When the Cu interstitial next to O-site C in α-quartz silicon(IV) oxide (charge +1, spin 1, about C1 symmetry, nucleus: O with 2 Si at 1.65 to 1.66 Å and 1 Cu at 2.11 Å, 3.56 Å from the atom with the most spin) is calculated with r2SCAN on HSE06 geometries (remark: the ground state is unsure; the sign means little, as η is near 1), the oxygen-17 quadrupole coupling constant (QCC) is -4.47 MHz. When the Fe interstitial in m-hafnium(IV) oxide (charge +2, spin 2, about Ci symmetry, nucleus: O with 1 Fe at 1.94 Å and 3 Hf at 2.16 to 2.21 Å, 1.94 Å from the atom with the most spin, mean of 2 alike) is calculated with r2SCAN on HSE06 geometries, the oxygen-17 quadrupole coupling constant (QCC) is 1.82 MHz and the net unpaired spin inside the atomic Voronoi polyhedron is 0.115 electrons.